First-principles data

1. Ti3Ir2Zn3 in P-62m, (10-10) surface, 18.1 Å film: MACE-MPA-0 (machine-learned potential) specific surface energy 2.04 J m-2
2. Mg3Y3PdGa2 in P31m, neutral Pd on the Ga site, 27-atom cell: DFT-LDA D(E) averaged from about 0.4 eV below to about 0.4 eV above EF 0.781 states/eV per atom
3. Zr8N3O2 in C2/m, Sn replacing Zr (next to 2 N and 2 O), 1 in 16: HSE06 hybrid DFT energy of substitution 2.54 eV
4. W2ReO9 in Cmmm, neutral O vacancy (site 2 of 4), 24-atom cell: AM05 D(E) averaged from about 0.4 eV below to about 0.4 eV above EF 0.305 states/eV per atom
5. FeIr8 in I4/mmm: HSE06 hybrid DFT calculated band gap 0.00 eV
6. LiCd2AlSe4 in I-4, Zn substituting for Al, 1 in 5: PET-OMat-S (machine-learned potential) energy of substitution 1.21 eV
7. Pd3InSn2 in C2/m: OFR2 D(E) averaged from about 0.4 eV below to about 0.4 eV above EF 0.453 states/eV per atom
8. BaMgZn2 in R-3m, Ag replacing Mg, 12.5% Ag: HSE06 hybrid DFT D(E) averaged from about 0.4 eV below to about 0.4 eV above EF 0.586 states/eV per atom